Computed values

bare Co(0001) surface, surface Co atom (bonded to 9 Co, and to C of the adsorbate; level with the adsorbate-free surface's top heavy atom; one of 3 alike) beside the adsorbed product of the step SiMe3* → SiMe2* + Me* (earlier: SiMe3(NMe2) dissociates at its bond to NMe2), at a coverage of 1.19/nm² by r2SCAN+rVV10 (remark: the product may have lower forms) → shortest Co–Co bond length 2.42 angstrom, longest Co–Co bond length 2.49 angstrom, surface–adsorbate Co–C bond length 2.17 angstrom